gaseous MgCp(SMe), name: (cyclopentadienyl)(methanethiolato)magnesium by binary-encounter-Bethe (BEB) theory on G0W0 levels//ωB97X-D3(BJ) (remark: not checked against measurements) => position of the maximum in the electron ionisation cross-section 65 eV
gaseous AsH2(OSiMe3), name: (trimethylsiloxy)arsine by binary-encounter-Bethe (BEB) theory on G0W0 levels//ωB97X-D3(BJ) (remark: not checked against measurements) => position of the maximum in the electron ionisation cross-section 70 eV
gaseous ZnEt2(thf), name: diethyl(tetrahydrofuran)zinc by binary-encounter-Bethe (BEB) theory on G0W0 levels//ωB97X-D3(BJ) (remark: not checked against measurements) => position of the maximum in the electron ionisation cross-section 78 eV
gaseous InH(OiPr), name: hydrido(isopropoxo)indium by binary-encounter-Bethe (BEB) theory on G0W0 levels//ωB97X-D3(BJ) (remark: not checked against measurements) => position of the maximum in the electron ionisation cross-section 76 eV